DFT results

With PBEsol, we obtain for the band of the Si-C stretch of CH2 bonded to C and Si (mixed with the skeletal bend at Si bonded to C, two Cl and O; one mode per cell) at the reacting site before the step O-H* + O-Si(nPr)Cl2* → (O)2Si(nPr)Cl* + HCl (earlier: Si(nPr)Cl3 binds at O-H and loses Cl as HCl) on a-SiO2 with 4.1 surface OH sites per nm² (1.5 nm² surface cell) (remark: not checked against measurements; one small patch, and a learned potential made the glass) an infrared intensity (per cell, field normal to the surface) of 16 km/mol.

With r²SCAN, we obtain for zincblende Al0.67Sc0.33N containing substitutional Hf (2.08 at.%, cation basis) and C (2.08 at.%, anion basis) (0 GPa, Al31Sc16HfCN47 quasirandom supercell, single configuration) (remark: not checked against measurements) a lattice constant a of 4.554 Å.

With RPBE ΔSCF on r²SCAN+rVV10 geometries, we obtain for a surface Co atom (bonded to 9 Co, and to Si and I of the adsorbate; 0.1 Å above the adsorbate-free surface's top heavy atom; one of 2 alike) beside reacted SiI4 (split into Si (on Co) and 4 × I (on Co)) on bare Co(0001) (coverage 1.19 per nm²) (remark: its lab check passed, but had no case like this; other products may be lower; about the mean of a spin-split line) a core-level Co 2p3/2 binding-energy shift (relative to the substrate's own line) of -0.16 eV.

Calculations on O-site C next to O-site C in alpha-Al2O3 (R-3c, #167) (charge +1, spin 1/2, about C1 symmetry, nucleus: C with 1 C at 1.32 Å and 3 Al at 2.02 to 2.09 Å, part of the defect and with the most spin) with r²SCAN on HSE06 geometries yield a net spin on the atom (in its Voronoi cell) of 0.341 electrons.